Simulation summary

- cubic carbon (#227), Mo at a substitutional site (Mo(C)), charge 0, spin 1, about Td symmetry, nucleus: Mo with 12 C at 1.86 to 2.59 Å, part of the defect and with the most spin: HSE06 (remark: transition-metal guests' couplings missed their lab check; the orbital term is left out, and may be large) principal ⁹⁵Mo hyperfine value (smallest in size) 46.6 MHz, principal ⁹⁵Mo hyperfine value (middle in size) 46.6 MHz, principal ⁹⁵Mo hyperfine value (largest in size) 46.6 MHz, core-polarization part of the isotropic ⁹⁵Mo hyperfine coupling 14.0 MHz